WP, (100) film, about 9 Å thick | GGA-PBE | DOS within ~0.2 eV of EF: 0.560 states/eV per atom
C40 TaSi₂ in P6₄22 | LDA | DOS within ~0.2 eV of EF: 0.338 states/eV per atom
B19 TiAu(110), 7.3-Å-thick slab | GGA-PBE | DOS within ~0.2 eV of EF: 1.014 states/eV per atom | spin polarisation near the Fermi level: 30.25 % | highest spin magnetic moment among all atomic sites: 0.783 μ_B
tetragonal CrB(110), 6.1-Å-thick slab | GGA-PBEsol (remark: doubtful) | DOS within ~0.2 eV of EF: 0.719 states/eV per atom
MoRuN₂(100) in Pnnm, 4.9-Å-thick slab | GGA-PBE | DOS within ~0.2 eV of EF: 0.719 states/eV per atom
rock-salt YS in Fm3̄m | PBE+SOC | DOS within ~0.2 eV of EF: 0.462 states/eV per atom | mean Fermi speed: 8.504 10⁵ m/s
ZrTiSi2 in Pmn21, (100) surface, 7.5 Å film | optB88-vdW | DOS within ~0.2 eV of EF: 0.609 states/eV per atom
HfNbCN(112̄0) in R3m, 9.6-Å-thick slab | GGA-PBEsol (remark: doubtful) | DOS within ~0.2 eV of EF: 0.278 states/eV per atom
CoCu in P-6m2 | RPBE | DOS within ~0.2 eV of EF: 0.949 states/eV per atom | mean Fermi speed: 3.381 10⁵ m/s | spin polarisation near the Fermi level: -65.59 % | highest spin magnetic moment among all atomic sites: 1.601 μ_B
NiSi₂(111) in Fm3̄m, 12.6-Å-thick slab | WC | DOS within ~0.2 eV of EF: 0.329 states/eV per atom
W, (110) film, about 11 Å thick, with Nb for the outermost W | GGA-PBE | DOS within ~0.2 eV of EF: 0.674 states/eV per atom
hcp Co in P63/mmc, (0001) surface, 10.1 Å film | r²SCAN | DOS within ~0.2 eV of EF: 0.813 states/eV per atom | spin polarisation near the Fermi level: -68.41 % | highest spin magnetic moment among all atomic sites: 1.999 μ_B
Pt₃Hg in Pm3̄m | r²SCAN | DOS within ~0.2 eV of EF: 0.952 states/eV per atom | mean Fermi speed: 4.011 10⁵ m/s
hcp Y | GGA-PBEsol | DOS within ~0.2 eV of EF: 1.939 states/eV per atom
MnSe(001) in Fm3̄m, 10.2-Å-thick slab | GGA-PBE | DOS within ~0.2 eV of EF: 0.742 states/eV per atom | spin polarisation near the Fermi level: -19.82 % | highest spin magnetic moment among all atomic sites: 3.848 μ_B
Cu2Sb-type Fe₂As(100), 7.3-Å-thick slab | r2SCAN+rVV10 | DOS within ~0.2 eV of EF: 0.716 states/eV per atom | spin polarisation near the Fermi level: -27.44 % | highest spin magnetic moment among all atomic sites: 2.958 μ_B